orthorhombic F11 Sc2 Zr1 (Ibam); r2SCAN; mh* along a 3.8 m0; hole effective mass along c 4.3 m0; mh* along b 5.1 m0